DFT results

When PtTi15O32 (space group P-4m2, tetragonal) is calculated with r²SCAN, the E_form is -3.13 eV per atom. We ran r²SCAN on BaLa5AlSnN2 (space group P4/mmm, tetragonal) and found that its E_form is -0.92 eV per atom. We ran r2SCAN+U on CaNiO3 (space group Pnma) and found that its E_form is -1.75 eV per atom. We ran PBEsol on BaMgSn (space group P4/nmm) and found that its E_form is -0.62 eV per atom.